Computed values

The etch step (*Si)GeH2F + HCl(g) → *SiH + GeH2ClF(g) (HCl breaking the last Ge-Si back bond) on H-covered Si(111) with one adatom bound to each topmost Si (1.15 nm² surface cell) was studied in r²SCAN+rVV10, where its Ge-Cl distance at the transition state (a bond that the reaction forms) equals 2.61 Å, its Si-H distance at the transition state (a bond that the reaction forms) equals 1.79 Å, its scissile Cl–H bond length in the transition structure equals 1.81 Å, its scissile Ge–Si bond length in the transition structure equals 2.69 Å and its TS imaginary frequency (lower bound) equals 726 cm-1. Within r²SCAN+rVV10, the etch step (*Ge)2(*SiH)GeH + HCl(g) → (*Ge)2(*SiH)GeCl + H2(g) (HCl replacing H) on Si0.5Ge0.5(100)-2×1 capped with one H per dimer atom (1.22 nm² surface cell) (remark: one random arrangement of the alloy) is found to have a germanium-chlorine distance in the transition-state geometry, for the bond that forms of 2.92 Å, a H-H distance at the transition state (a bond that the reaction forms) of 0.83 Å, a Cl-H separation at the saddle point (bond broken in the reaction) of 1.93 Å, a Ge-H separation at the saddle point (bond broken in the reaction) of 1.93 Å and a lower bound on the magnitude of the transition-state imaginary frequency of 557 cm-1. The etch step (*Ge)(*GeH)GeF2 + HCl(g) → (*Ge)GeClF2 + *GeH2 (HCl breaking the Ge-Ge chain bond; once the site has reacted with 1 HF) on H-covered Ge(110) with one adatom bound to each topmost Ge (1.36 nm² surface cell) was studied in r²SCAN+rVV10, where its Ge-Cl distance at the transition state (a bond that the reaction forms) equals 2.57 Å, its Ge-H distance at the transition state (a bond that the reaction forms) equals 1.78 Å, its scissile Cl–H bond length in the transition structure equals 1.63 Å, its TS bond distance of the Ge–Ge bond cleaved in the reaction equals 2.90 Å and its TS imaginary frequency (lower bound) equals 726 cm-1.